Compound; Symmetry; System; Theory; Remark; Result
ZrO2; P21/c; baddeleyite structure, axes a < b < c, β = 99°, in tension along [010], other stresses relaxed; RPBE; "the same calculation in r2SCAN missed its lab check; the functionals may not fail in the same way; the crystal gives way abruptly"; theoretical tensile strength, taken at the first true-stress peak 13.5 GPa
W; Im3̄m; ordered alloy formed by replacing 1 out of every 16 W atoms with Y, neutral W15Y cell of symmetry Pm-3m, in tension along [100], other stresses relaxed; DFT-r2SCAN; "not checked against measurements; earlier instabilities weren't tested"; "theoretical tensile strength, taken at the first true-stress peak 28.0 GPa; ε_eng at peak tensile stress 15 %; change in ideal tensile strength relative to the pure host -13.3 %"
Mo5Si3; I4/mcm; W5Si3-type structure, in tension along [110], other stresses relaxed; RPBE; "the same calculation in r2SCAN missed its lab check; in r2SCAN an instability sets in before the peak"; theoretical tensile strength, taken at the first true-stress peak 25.5 GPa
BN; P6₃mc; wurtzite structure, in tension along [10-10], other stresses relaxed; RPBE; the same calculation in r2SCAN missed its lab check; theoretical tensile strength, taken at the first true-stress peak 61.8 GPa
BeO; P6₃mc; wurtzite structure, in tension along [2-1-10], other stresses relaxed; HSE06 on r2SCAN geometries; "the same calculation in r2SCAN missed its lab check; in r2SCAN an instability sets in before the peak"; theoretical tensile strength (estimated at the strain of the r2SCAN stress peak) 46.3 GPa
Σ9 (221)/[11̄0] symmetric tilt grain boundary in face-centred cubic Ir; -; pulled along its normal at 0 K with the lateral lattice held, 76-site bicrystal 5.4 Å across at its narrowest with boundaries 13 Å apart, 450 eV cutoff; DFT-PBEsol; "not checked against measurements; usually a few % past an instability"; ideal tensile strength (maximum normal stress) 35.8 GPa
NbC; Fm3̄m; in tension along [100], other stresses relaxed; DFT-PBEsol; "the same calculation in r2SCAN missed its lab check; in r2SCAN an instability sets in before the peak"; theoretical tensile strength, taken at the first true-stress peak 43.1 GPa
substitutionally Ga-doped Σ9 (221)[11̄0] symmetric tilt boundary in fcc Ag; -; one Ga atom per 0.51 nm² of boundary, pulled along its normal at 0 K with the lateral lattice held, 80-site bicrystal 5.8 Å across at its narrowest with boundaries 14 Å apart; RPBE; "not checked against measurements; usually a few % past an instability"; ideal tensile strength (maximum normal stress) 5.3 GPa
NbSi₂; P6₂22; C40 structure, in tension along [2-1-10], other stresses relaxed; DFT-PBEsol; the same calculation in r2SCAN missed its lab check; theoretical tensile strength, taken at the first true-stress peak 30.2 GPa
NiGe; Pnma; MnP-type structure, axes b < a < c, in tension along [100], other stresses relaxed; DFT-PBEsol; the same calculation in r2SCAN missed its lab check; theoretical tensile strength, taken at the first true-stress peak 13.0 GPa
Ni; Fm3̄m; in tension along [111], other stresses relaxed; RPBE; "the same calculation in PBEsol missed its lab check; in PBEsol an instability sets in before the peak"; theoretical tensile strength, taken at the first true-stress peak 30.8 GPa
Mo; Im3̄m; ordered alloy formed by replacing 1 out of every 16 Mo atoms with Li, neutral Mo15Li cell of symmetry Pm-3m, in tension along [100], other stresses relaxed; RPBE; "not checked against measurements; earlier instabilities weren't tested"; "theoretical tensile strength, taken at the first true-stress peak 23.7 GPa; ε_eng at peak tensile stress 13.3 %; change in ideal tensile strength relative to the pure host -13.5 %"